Calculated properties

Q: What does PBEsol ΔSCF on r2SCAN geometries give for an Au dopant on a Hf site (Au_Hf) in HZO in Pc (polar orthorhombic phase, Hf and Zr in alternate (001) planes, charge -1, atom: O with 1 Au at 2.00 Å, 1 Hf at 2.14 Å and 1 Zr at 2.18 Å, 2.0 Å from the defect) (remark: such values missed their lab check)?
A: The O 1s binding energy shift with respect to the corresponding site in the pristine bulk is 0.13 eV and the O 1s core-level shift with respect to the site-averaged pristine bulk value is -0.09 eV.